First-principles data

Formula & Space group & System & Functional & Maximum S²σ/τ at room temperature [×10¹⁰ W/(m K² s)] & Maximum S²σ/τ at 600 K [×10¹⁰ W/(m K² s)] & Maximum S²σ/τ at 900 K [×10¹⁰ W/(m K² s)] \\
\hline
orthorhombic Cs$_{2}$Te$_{3}$ & Cmc2$_{1}$, orthorhombic & mobile electrons & HSE06 + spin-orbit coupling & 6.1 & 15 & 24 \\
orthorhombic CuAlSeS & I2$_{1}$2$_{1}$2$_{1}$, orthorhombic & mobile electrons & HSE06 + spin-orbit coupling & 3.0 & 12 & 26 \\